First-principles data

Calculations on HfTa2Mo [P4/mmm] with r²SCAN yield a volume-normalized absorption cross section of a small nanosphere in water (400–700 nm) of 12 μm²/μm³ and a volume-normalized absorption cross section of a small nanosphere in water (700–1350 nm) of 5.6 μm²/μm³.

With r²SCAN+U+rVV10, we obtain for NaPbVCl6 [P312] a calculated bandgap of 1.5 eV.

Calculations on VO(SeO$_4$) [C2/c] with r²SCAN yield an electron effective mass of 1.60 m_e.

Calculations on Ce$_2$AsON [P3m1] with r²SCAN shifted to the HSE06 gap yield a calculated absorption edge offset above E$_g$ of 0.18 eV, an absorption threshold for vertical transitions at α = 10 μm⁻¹ of 1.39 eV, an α at 589 nm (direct transitions only) of 49 per μm and an ideal PCE at 0.5 μm absorber thickness (direct transitions only) of 26.6 %.

Calculations on groatite (NaCaMn$_2$(HPO$_4$)$_2$(PO$_4$)) with r²SCAN+U yield a Pugh's ratio B/G of 2.20, a longitudinal wave velocity of 6.61 km s⁻¹, a v$_t$ of 3.52 km s⁻¹, an average sound speed v$_{avg}$ of 3.93 km s⁻¹, a θ$_{Debye}$ of 522 K and a minimum lattice thermal conductivity of 1.5 W/(m K).

Calculations on Ba$_5$Zn$_4$Al [P4/mmm] with r²SCAN yield a reflectance (λ = 450 nm) of 65 %, a reflectance (λ = 550 nm) of 62 %, a reflectance (λ = 633 nm) of 55 % and a reflectance (λ = 650 nm) of 55 %.

With r²SCAN+U, we obtain for InMoOF$_2$ [P4/mmm] an E$_f$ of -1.9 eV per atom.

With r²SCAN, we obtain for MgTa$_2$Ni$_9$ [P4/mmm] a reflectance (λ = 450 nm) of 63 %, a reflectance (λ = 550 nm) of 62 %, a reflectance (λ = 633 nm) of 62 % and a reflectance (λ = 650 nm) of 62 %.